Simulation summary

UP2S7 (Fddd), at 600 K by r²SCAN+rVV10 => lattice heat conductivity 0.78 W/mK, isotopically pure lattice thermal conductivity 0.79 W/mK, polycrystalline lattice thermal conductivity (100 nm grain size) 0.59 W/mK, thermal diffusivity α (lattice only) 0.51 mm²/s, volumetric specific heat at constant volume 1.54 MJ/(m³ K), heat-capacity-weighted anharmonic linewidth (% of frequency) 3.4
Ba2SnTe2S2 (P21/m), holes by HSE06+SOC => Seebeck coefficient α for a doping density of 1e+18/cm³ at 600 K 519 μV K⁻¹, Seebeck coefficient α for a doping density of 1e+19/cm³ at 600 K 324 μV K⁻¹, Seebeck coefficient α for a doping density of 1e+20/cm³ at 600 K 150 μV K⁻¹, Seebeck coefficient α for a doping density of 1e+21/cm³ at 600 K 39 μV K⁻¹